DFT (LDA) run on Cd2Sn2Se3S (space group I4/mmm), under 1 GPa finished: mean atomic volume = 22.5 Å^3/atom
DFT-HSE06 run on La2TiGaO6 (space group P4/mmm) finished: calculated VBM–CBM gap = 0.00 eV
DFT-PBEsol run on TiNi2Al (space group Fm-3m) finished: average DOS within approximately ±0.2 eV of the Fermi level = 0.854 states/eV per atom, ⟨vF⟩ = 2.891 10⁵ m/s, GH = 71.60 GPa, modulus of elasticity (Hill average) = 189.6 GPa, single-crystal elastic constant C11 = 233.3 GPa, single-crystal elastic constant C12 = 152.6 GPa [experiment: TiNi2Al (phase not stated): Young's modulus = 262.3 GPa (reaction phase in brazed joint, nanoindentation)]
DFT-PBEsol run on TaCrN2 (space group Imm2), cell parameters taken from TaNbN2 finished: net magnetization = 0.24 Bohr magnetons per atom
DFT-PBE run on HfSTe, nanosheet, cell parameters taken from ReSTe finished: average DOS within approximately ±0.2 eV of the Fermi level = 1.232 states/eV per atom
DFT-PBE run on PdNiSi2 (space group Pmn21), (100) plane strained biaxially by -3% finished: average DOS within approximately ±0.2 eV of the Fermi level = 0.242 states/eV per atom, E(ε) − E(0) = 13.16 meV/atom, mean in-plane normal stress in the tension-positive convention = -4.859 GPa
PET-OMat-S (machine-learned potential) run on SnSi5C6 (space group P3m1) finished: incompressibility = 183 GPa
DFT-PBEsol run on B1 InN, cell parameters taken from ScN finished: GH = 143.0 GPa, modulus of elasticity (Hill average) = 370.4 GPa, single-crystal elastic constant C11 = 505.2 GPa, single-crystal elastic constant C12 = 199.0 GPa, single-crystal elastic constant C44 = 136.6 GPa